Formula	Space group	Theory	Remark	Energy of mixing from YCuSi and ScCuSi in the P63/mmc structure [meV/atom]
Y3ScCu4Si4	C2/m	DFT (PBEsol)	doubtful: the cell and its end members may not have kept one structure	10.59